Calculated properties

With PET-OMat-S (machine-learned potential), we obtain for Ag2CuAl2 (C2/m) an incompressibility of 95 GPa.